DFT results

Q: What does r2SCAN+rVV10 give for Ga₃AsTeSe₂ in Cm?
A: The average Bader charge of Ga is 0.86 e, the average Bader charge of As is -0.74 e, the average Bader charge of Te is -0.40 e and the average Bader charge of Se is -0.72 e.

Task: estimate the r²SCAN result for LaMg2Ni9 in R-3m.
Answer: volume-normalized absorption cross section of a small nanosphere in water (400–700 nm) 17 μm²/μm³ and volume-normalized absorption cross section of a small nanosphere in water (700–1350 nm) 4.0 μm²/μm³

Task: estimate the r²SCAN result for Ga₃Fe₂Ti₃ in P6̄2m.
Answer: interband ε2 at 3 eV 19 and interband ε2 at 5 eV 10

Q: What does r²SCAN give for the 99Ru nuclear gamma resonance (NGR) spectrum of PdRuZr₂Sb₂ in I4̄2d?
A: The isomer shift (IS) at the Ru site relative to Ru metal is -0.34 mm/s, the quadrupole coupling eQV_zz at the Ru site is 0.05 mm/s, the Ru-site Vzz is 0.59 ×10²¹ V/m² and the quadrupole asymmetry parameter for ruthenium is 0.00.

Q: What does r²SCAN give for Pt₂RhCaB in P4/mmm?
A: The CIELAB lightness L* is 83, the a* is -3, the b* (CIELAB color) is 1 and the CIELAB chroma is 4.

Task: estimate the r2SCAN+rVV10 result for TiBa₂Te₄ in P2₁/m.
Answer: energy offset between the first and second valence bands 0.00 eV

Q: What does r²SCAN give for the 193Ir nuclear gamma resonance (NGR) spectrum of Ga₄Pd₂IrSr in R3̄m?
A: The isomer shift (IS) at the Ir site relative to Ir metal is -0.61 mm/s.

Task: estimate the r2SCAN+rVV10 result for RhLa₄AsTe₂ in P2/m.
Answer: average Bader charge of La 1.55 e, average Bader charge of Rh -1.84 e, average Bader charge of As -1.74 e and average Bader charge of Te -1.30 e

Task: estimate the r²SCAN result for CuScTeO6 in P42nm.
Answer: copper 3d occupation number per atom 8.9, occupied Cu 3d band center relative to the valence band maximum -3.74 eV, scandium 3d occupation number per atom 1.1, occupied Sc 3d band center relative to the valence band maximum -3.16 eV, tellurium 5s occupation number per atom 0.7 and occupied Te 5s band center relative to the valence band maximum -9.78 eV

Q: What does r2SCAN+rVV10 give for CeRbTe₄ in P4/nbm?
A: The distance to the convex hull is 5 meV atom⁻¹, the cohesion energy is 3.67 eV/atom, the calculated density is 5.56 g/cm³ and the formation energy with SOC is -1.127 eV/atom.

Task: estimate the r2SCAN+rVV10 result for the 193Ir Mössbauer spectrum of RbPbIrBr6 in P-31c.
Answer: isomer shift (IS) at the Ir site relative to Ir metal -2.02 mm/s

Q: What does r²SCAN give for ordered Zr₀.₇₅Ti₀.₂₅ in Imm2?
A: The ρ × λ (worst axis) is 14.6 ×10⁻¹⁶ Ω m².

Task: estimate the r²SCAN result for SrBi4Cu3O12 in Im-3.
Answer: formation energy from the elements -1.2 eV/atom

Task: estimate the r²SCAN result for SrGd2Al2O7 in I4/mmm.
Answer: net spin moment 0.0 μB per atom

Task: estimate the r²SCAN result for YbRh2Ge2 in I4/mmm.
Answer: partial DOS of Yb 5d states at EF per eV and Yb atom 0.29, partial DOS of Yb 4f states at EF per eV and Yb atom 1.00, partial DOS of Rh 4d states at EF per eV and Rh atom 0.30, partial DOS of Ge 4s states at EF per eV and Ge atom 0.026 and partial DOS of Ge 4p states at EF per eV and Ge atom 0.19

Task: estimate the r²SCAN result for AlIn₂N₃ in Cmc2₁.
Answer: pressure derivative of the band gap 27.6 meV/GPa, computed derivative of the band gap with respect to ln V -4.48 eV, computed dE_g^dir/d ln V -4.48 eV and bulk modulus (K) 162 GPa

Task: estimate the r²SCAN result for Pt₄Ni₃W₂ in C2/m.
Answer: volume 14 Å3/atom

Task: estimate the HSE06 result for HfTi2Pd4Sb4 in I-42m.
Answer: computed VBM–CBM gap 1.0 eV

Task: estimate the r²SCAN result for SnInPd₄Sr₂ in P3̄m1.
Answer: tin 5s occupation number per atom 1.5, centre of gravity of the occupied Sn 5s states with respect to the Fermi energy -7.79 eV, tin 5p occupation number per atom 3.1 and centre of gravity of the occupied Sn 5p states with respect to the Fermi energy -2.79 eV

Q: What does r2SCAN+rVV10 give for LuRbCs₂Cl₆ in Fm3̄m?
A: The cesium 5p occupation number per atom is 6.0, the occupied Cs 5p band center relative to the valence band maximum is -6.18 eV, the rubidium 4p occupation number per atom is 6.0, the occupied Rb 4p band center relative to the valence band maximum is -7.99 eV, the lutetium 5d occupation number per atom is 1.8 and the lutetium 4f occupation number per atom is 14.

Task: estimate the r2SCAN+rVV10 result for H₃OAsF₆ in P1̄.
Answer: second-order elastic constant C44 15.0 GPa, second-order elastic constant C55 12.8 GPa, second-order elastic constant C66 20.6 GPa, second-order elastic constant C14 -1.9 GPa, second-order elastic constant C15 -2.2 GPa and second-order elastic constant C16 8.7 GPa

Task: estimate the r2SCAN+rVV10 result for C19H13CoNO5 in C2/c.
Answer: N-site Vzz 5.49 ×10²¹ V/m², quadrupole asymmetry parameter for nitrogen 0.50, magnitude of CQ(N) 2.71 MHz, highest-frequency N NQR line 2.37 MHz, Co-site Vzz -11.2 ×10²¹ V/m² and quadrupole asymmetry parameter for cobalt 0.39

Task: estimate the r²SCAN result for Pu₃MnTl₄O₁₂ in Im3̄m.
Answer: net spin moment 0.6 μB per atom

Q: What does r2SCAN shifted to the HSE06 gap give for PuHO in P4/nmm?
A: The computed E_onset − Eg is 0.02 eV, the lowest photon energy with direct absorption coefficient α_dir ≥ 10 μm⁻¹ is 2.24 eV, the direct-transition absorption coefficient α(589 nm) is 0.00 per μm and the theoretical maximum power conversion efficiency of a 0.5 μm thick solar cell from direct absorption is 17.6 %.